Simulation summary

When Bi₄Ca₄O₈IBr₃ [Cm] is calculated with vdW-DF-C09, the calculated band gap is 3.07 eV.
Measurements on AsS (realgar, P21/c) at ambient pressure find a band gap of 2.5 eV. We ran DSH on AsS [C2/c] (at 1.5 GPa) and found that its calculated band gap is 2.42 eV.
We ran rSCAN on Sn₄SrBaO₆ [Amm2] and found that its calculated band gap is 0.83 eV.
We ran r²SCAN on IrCsF₆ [R3̄m] (+1.5% uniaxial strain along [0001], other dimensions held) (remark: doubtful) and found that its calculated band gap is 0.00 eV.
When AuNaTeSe₂ [C2/c] is calculated with PBEsol+D3 (remark: doubtful: it relaxed to a cell whose proportions differ from the given one's by over 8%), the calculated band gap is 0.33 eV.
When Ir₃Si₂ [P3̄m1] (+2% biaxial strain in the (0001) plane) is calculated with LDA (VWN), the calculated band gap is 0.00 eV.
When Cd₆ZnBa [P4/mmm] (+2% biaxial strain in the (110) plane) is calculated with r²SCAN, the calculated band gap is 0.00 eV.
When Al₆NiTi [C2/m] (C2/m order with 83% unlike pairs) is calculated with HSE06, the calculated band gap is 0.00 eV.
As measured, unstrained V (Im-3m) has a band gap of 0 eV (a metal, no gap). We ran HSE06 on V [Im3̄m] (+1% biaxial strain in the (111) plane) and found that its calculated band gap is 0.00 eV.
In experiments on unstrained ZnS (phase not stated), the band gap is 3.68 eV (300 K). We ran HSE06@PBE on ZnS [P6₃mc] (+3% biaxial strain in the (0001) plane, other dimensions held) and found that its calculated band gap is 2.91 eV.
When ZnBa₃Se₄ [R3̄c] (+0.8% uniaxial strain along [0001]) is calculated with GW (G₀W₀@HSE06), the calculated band gap is 3.09 eV.
When Ruddlesden-Popper SnBa₂O₄ [I4/mmm] is calculated with PBEsol, the calculated band gap is 2.79 eV.
When Ge₂TeS₃ [C2] (+1% uniaxial strain along [010]) is calculated with HSE06, the calculated band gap is 2.65 eV.
We ran N12 on GaAlAu₆Sr₄ [Fmm2] and found that its calculated band gap is 0.00 eV.
When Ga₂BaB₂O₇ [R32] is calculated with HSE06, the calculated band gap is 5.74 eV.
When Al₂Ga₄N₃AsP₂ [R3] (+2.4% biaxial strain in the (0001) plane, other dimensions held) is calculated with HSE06, the calculated band gap is 0.00 eV.